Calculated properties

With r²SCAN, we obtain for the Ir interstitial in 4H-SiC (4H polytype, charge +1, atom: Si with 3 C at 1.81 to 2.00 Å and 1 Ir at 2.18 Å, 2.2 Å from the defect) a ground-state Bader charge of Si of 2.59 e and a defect-induced change in the Bader charge on silicon of -0.15 e.
Calculations on a Si atom (in C4H11O2Si; bonded to H and 2 O, and to O of the surface) of the adsorbed product of the step O-Si(OEt)3* → O-SiH(OEt)2* + MeCH=O (earlier: Si(OEt)4 binds at O-H and loses OEt as EtOH) on OH-terminated α-cristobalite SiO2(101) bearing 4.9 single Si–OH groups per square nanometer (adsorption density 0.61 nm⁻²) with r2SCAN on r2SCAN+rVV10 geometries (remark: the product may have lower forms) yield a Bader charge on Si in the ground state of 3.07 e, a Bader charge on core-ionised Si, counting the hole's positive charge of 3.02 e and an increase in the adsorbate's Bader electron population with the core hole (an overestimate of the charge transfer) of 0.23.
Calculations on a surface Si atom (bonded to 4 Ni and Si, and to Cl and W of the adsorbate; 0.1 Å above the adsorbate-free surface's top heavy atom) beside intact adsorbed WCl5 on bare NiSi(010), in the setting Pnma, whose b is the shortest axis (coverage 0.89 per nm²) with r2SCAN on r2SCAN+rVV10 geometries (remark: the thin slab distorts; the surface is metastable, as it has a lower form; at best metastable, as a reacted form is lower) yield a Bader charge on Si in the ground state of 0.60 e and a Bader charge on core-ionised Si, counting the hole's positive charge of -0.15 e.
Calculations on a surface Si atom (bonded to 4 Co, and to Hf of the adsorbate; 1.5 Å below the adsorbate-free surface's top heavy atom) beside intact adsorbed HfCp(NMe2)3 on bare CoSi2(111) slab whose topmost trilayer is Si–Co–Si (adsorption density 0.91 nm⁻²) with r2SCAN on r2SCAN+rVV10 geometries (remark: partly dissociated, with a bond stretched by over 18%) yield a Bader charge on Si in the ground state of 0.76 e and a Bader charge on core-ionised Si, counting the hole's positive charge of -0.33 e.
With r2SCAN on r2SCAN+rVV10 geometries, we obtain for a surface Si atom (bonded to 2 Si and Ge, and to Cl and Ti of the adsorbate; 0.7 Å below the adsorbate-free surface's top heavy atom) beside reacted TiCl4 (split into Cl3Ti (on Ge and Si) and Cl (on Si)) on clean Si0.5Ge0.5(100)-p(2×2) with buckled dimers (adsorption density 0.82 nm⁻²) (remark: one random arrangement of the alloy; other products may be lower) a Bader charge on Si in the ground state of 0.24 e and a Bader charge on core-ionised Si, counting the hole's positive charge of -0.56 e.
Calculations on a surface Si atom (bonded to 3 N, and to N of the adsorbate; 0.2 Å above the adsorbate-free surface's top heavy atom) beside intact adsorbed NH3 on β-Si3N4 (10-10) surface without adsorbates (adsorption density 0.76 nm⁻²) with r2SCAN on r2SCAN+rVV10 geometries yield a Bader charge on Si in the ground state of 3.09 e and a Bader charge on core-ionised Si, counting the hole's positive charge of 3.08 e.
With r2SCAN on r2SCAN+rVV10 geometries, we obtain for a Si atom (bonded to H and 3 C) of intact adsorbed SiHMe3 on monoclinic ZrO2(-111) hydroxylated to 4.5 bridged OH groups/nm² (adsorption density 0.75 nm⁻²) a Bader charge on Si in the ground state of 2.76 e, a Bader charge on core-ionised Si, counting the hole's positive charge of 1.82 e and an increase in the adsorbate's Bader electron population with the core hole (an overestimate of the charge transfer) of 0.10.
With r2SCAN on r2SCAN+rVV10 geometries, we obtain for a surface Si atom (bonded to Si and 4 Ti, and to Hf of the adsorbate; level with the adsorbate-free surface's top heavy atom; one of 2 alike) beside intact adsorbed Hf(NEtMe)4 on bare, unpassivated (001) surface of the C54 polymorph of TiSi2 (adsorption density 0.64 nm⁻²) (remark: the thin slab distorts; the surface is metastable, as it has a lower form) a Bader charge on Si in the ground state of -0.75 e, a Bader charge on core-ionised Si, counting the hole's positive charge of -1.20 e and an initial-state Si 2p3/2 CLS range over like atoms (max − min) of 0.13 eV.